First-principles data

compound & system & theory & remark & result \\
\hline
substrate-free HfO$_2$ film 5 cation layers thick, cut parallel to the (111) plane of the monoclinic P21/c crystal & 2 H$_2$O adsorbed on each surface per 49 Å² cell & r2SCAN+rVV10 & not checked against measurements & effective coordination number (ECoN) of cation layer 1, counted from the surface (average of the two surfaces) 6.3; effective coordination number (ECoN) of cation layer 2, counted from the surface (average of the two surfaces) 6.6; effective coordination number (ECoN) of cation layer 3, counted from the surface (average of the two surfaces) 6.8 \\
substrate-free Hf$_{0.5}$Zr$_{0.5}$O$_2$ film 6 cation layers thick, cut parallel to the (010) plane of the monoclinic P21/c crystal & layered Hf/Zr ordering, 1 adsorbed HF per face, 27 Å² surface cell & r2SCAN+rVV10 & not checked against measurements & effective coordination number (ECoN) of cation layer 1, counted from the surface (average of the two surfaces) 6.2; effective coordination number (ECoN) of cation layer 2, counted from the surface (average of the two surfaces) 6.7; effective coordination number (ECoN) of cation layer 3, counted from the surface (average of the two surfaces) 6.8 \\
substrate-free ZrO$_2$ film with a thickness of 8 cation layers, cut parallel to the (101) plane of the polar Pca21 crystal & polar axis ∥ c, 1×2 cell (74 Å²), F⁻ added on the (+) face and O→F substitution on the (−) face, 3 each per cell & r2SCAN+rVV10 & not checked against measurements & layer-resolved ECoN, cation layer 1 from the positive (P+) polar surface 5.2; layer-resolved ECoN, cation layer 2 from the positive (P+) polar surface 6.8; layer-resolved ECoN, cation layer 3 from the positive (P+) polar surface 6.7; layer-resolved ECoN, cation layer 4 from the positive (P+) polar surface 6.7; layer-resolved ECoN, cation layer 5 from the positive (P+) polar surface 6.7; layer-resolved ECoN, cation layer 6 from the positive (P+) polar surface 6.7 \\